formula & case & method & remark & result \\
\hline
pristine ruthenium (0001) substrate & C atom (bonded to 3 H and C) of intact adsorbed Si(nPr)Cl3, at a coverage of 0.99/nm² & PBEsol ΔSCF on r2SCAN+rVV10 geometries & its lab check passed, but had no case like this; at best metastable, as a reacted form is lower & EB(C 1s) (EF = 0, calibrated to one experimental line) 284.39 eV \\
amorphous InGaZnO4 & Zn atom (bonded to 4 O at 1.87 to 2.19 Å) (the higher in coupling of 2 such), defect-free, quenched sample 2 & LAK on r2SCAN geometries & such values missed their lab check; a learned potential made the glass & ⁶⁷Zn quadrupolar coupling constant C_Q 34.1 MHz \\